Calculated properties

The reaction [C11H19O2]* + Hf(NMe2)4 → NMe2* + [C11H19O2]Hf(NMe2)3 (Hf(NMe2)4 = tetrakis(dimethylamido)hafnium) at a full inhibitor layer of 2,2,6,6-tetramethyl-3,5-heptanedione (enol) (bound by Hthd + NH2* → C11H19O2* + NH3; 1.7 per nm²), less one molecule per cell, on amorphous Si$_{3}$N$_{4}$, surface groups: 4.3 NH$_{2}$/nm² + 4.3 NH/nm² (1.16 nm² cell, gas at 10 Pa) was studied in transition-state theory on rev-vdW-DF2//r2SCAN+rVV10 (remark: not checked against measurements; from a constrained structure, not a true saddle; its edge-sharing tetrahedra may be unusually reactive; one patch of a glass that a learned potential made; other bonds change too; the final products' energy is unknown; the reference layer relaxed to a lower form; the slab has a lower form; with estimated vibrations), where its lg(r$_{net}$ / s⁻¹) per site, competing pathways excluded, T = 150 °C equals -57.3, its lg(r$_{net}$ / s⁻¹) per site, competing pathways excluded, T = 250 °C equals -47.9 and its lg(r$_{net}$ / s⁻¹) per site, competing pathways excluded, T = 350 °C equals -41.4. Within transition-state theory on HSE06-D3(BJ)//r2SCAN+rVV10, the reaction [C4H12NSi]* + Ru(acac)2(CO)2 → [C4H12NSi]Ru(acac)2(CO)* + CO (Ru(acac)2(CO)2 = bis(acetylacetonato)dicarbonylruthenium) at a full inhibitor layer of bis(dimethylamino)dimethylsilane (bound by SiMe2(NMe2)2 + H* → SiC4H12N* + C2H7N; 2.1 per nm²) on OH-terminated amorphous SiO$_{2}$ (4.1 OH nm⁻²) (1.45 nm² cell, gas at 10 Pa) (remark: not checked against measurements; one patch of a glass that a learned potential made; the slab has a lower form; with estimated vibrations) is found to have a lg(r$_{net}$ / s⁻¹) per site, competing pathways excluded, T = 150 °C of -21.4, a lg(r$_{net}$ / s⁻¹) per site, competing pathways excluded, T = 250 °C of -18.1 and a lg(r$_{net}$ / s⁻¹) per site, competing pathways excluded, T = 350 °C of -15.8. Within transition-state theory on optB88-vdW//r2SCAN+rVV10, the reaction AlMe3 → AlMe2* + Me* (AlMe3 = trimethylaluminium) at a full inhibitor layer of bis(dimethylamino)dimethylsilane (bound by SiMe2(NMe2)2 + H* → SiC4H12N* + C2H7N; 1.8 per nm²), less one molecule per cell, on OH-terminated amorphous Al$_{2}$O$_{3}$ (7.2 OH nm⁻²) (1.11 nm² cell, gas at 10 Pa) (remark: not checked against measurements; one patch of a glass that a learned potential made; the product can fall back, so it assumes a further step that takes 1 s; the slab has a lower form; with estimated vibrations) is found to have a lg(r$_{net}$ / s⁻¹) per site, competing pathways excluded, T = 150 °C of 1.3, a lg(r$_{net}$ / s⁻¹) per site, competing pathways excluded, T = 250 °C of 1.0 and a lg(r$_{net}$ / s⁻¹) per site, competing pathways excluded, T = 350 °C of -0.5. Within transition-state theory on HSE06-D3(BJ)//r2SCAN+rVV10, the reaction O-H* + MoO2Cl2 → O-MoO2Cl* + HCl at a full inhibitor layer of (dimethylamino)trimethylsilane (bound by SiMe3(NMe2) + H* → SiC3H9* + C2H7N; 3.0 per nm²) on hydroxylated monoclinic ZrO$_{2}$ ($\bar{1}$11) surface with a bridging OH density of 4.5 nm⁻² (1.33 nm² cell, gas at 10 Pa) (remark: not checked against measurements; from a constrained structure, not a true saddle; the top may be a constrained point on the way into the layer; with estimated vibrations) is found to have a lg(r$_{net}$ / s⁻¹) per site, competing pathways excluded, T = 250 °C of -8.0, a lg(r$_{net}$ / s⁻¹) per site, competing pathways excluded, T = 400 °C of -6.5 and a lg(r$_{net}$ / s⁻¹) per site, competing pathways excluded, T = 550 °C of -5.5. The reaction O-[C3H9Si]* + MoO2Cl2 → O-MoOCl2(O[C3H9Si])* at a full inhibitor layer of (dimethylamino)trimethylsilane (bound by SiMe3(NMe2) + H* → SiC3H9* + C2H7N; 2.7 per nm²), less one molecule per cell, on amorphous WO$_{3}$ with an OH density of 4.1 nm⁻², as a model of native W oxide (1.46 nm² cell, gas at 10 Pa) was studied in transition-state theory on optB88-vdW//r2SCAN+rVV10 (remark: not checked against measurements; one patch of a glass that a learned potential made; the product can fall back, so it assumes a further step that takes 1 s; with estimated vibrations), where its lg(r$_{net}$ / s⁻¹) per site, competing pathways excluded, T = 250 °C equals -8.9, its lg(r$_{net}$ / s⁻¹) per site, competing pathways excluded, T = 400 °C equals -9.2 and its lg(r$_{net}$ / s⁻¹) per site, competing pathways excluded, T = 550 °C equals -10.2. Within transition-state theory on optB88-vdW//r2SCAN+rVV10, the reaction RuO4 → RuO3* + O* at a full inhibitor layer of benzotriazole (bound by benzotriazole → C6H5N3*; 1.9 per nm²), less one molecule per cell, on bare Ru(0001) surface (1.57 nm² cell, gas at 10 Pa) (remark: not checked against measurements; from a constrained structure, not a true saddle; its electronic state is in doubt; with estimated vibrations) is found to have a lg(r$_{net}$ / s⁻¹) per site, competing pathways excluded, T = 150 °C of 4.3, a lg(r$_{net}$ / s⁻¹) per site, competing pathways excluded, T = 250 °C of 4.2 and a lg(r$_{net}$ / s⁻¹) per site, competing pathways excluded, T = 350 °C of 4.1. The reaction [C4H9S]* + Zr(NMe2)4 → NMe2* + [C4H9S]Zr(NMe2)3 (Zr(NMe2)4 = tetrakis(dimethylamido)zirconium) at a full inhibitor layer of butanethiol (bound by BuSH → C4H9S* + ½ H2; 5.6 per nm²), less one molecule per cell, on bare TiN(100) (1.78 nm² cell, gas at 10 Pa) was studied in transition-state theory on optB88-vdW//r2SCAN+rVV10 (remark: not checked against measurements; a higher saddle may lie on the way; from a constrained structure, not a true saddle; its electronic state is in doubt; other bonds change too; the reference layer relaxed to a lower form; with estimated vibrations), where its lg(r$_{net}$ / s⁻¹) per site, competing pathways excluded, T = 150 °C equals -37.8, its lg(r$_{net}$ / s⁻¹) per site, competing pathways excluded, T = 250 °C equals -32.0 and its lg(r$_{net}$ / s⁻¹) per site, competing pathways excluded, T = 350 °C equals -28.1. Within transition-state theory on r2SCAN+rVV10, the reaction O-H* + MoF6 → O-MoF5* + HF on amorphous Si$_{2}$N$_{2}$O slab bearing NH$_{2}$ (1.7 nm⁻²), OH (3.4 nm⁻²) and NH (3.4 nm⁻²) (1.18 nm² cell, gas at 10 Pa) (remark: this method missed its lab check on sticking probabilities; includes a surface proton's move; its edge-sharing tetrahedra may be unusually reactive; one patch of a glass that a learned potential made; the slab has a lower form) is found to have a lg(r$_{net}$ / s⁻¹) per site, competing pathways excluded, T = 150 °C of 4.1, a lg(r$_{net}$ / s⁻¹) per site, competing pathways excluded, T = 250 °C of 3.6, a lg(r$_{net}$ / s⁻¹) per site, competing pathways excluded, T = 350 °C of 2.9 and a lg(r$_{net}$ / s⁻¹) per site, competing pathways excluded, T = 450 °C of 2.3.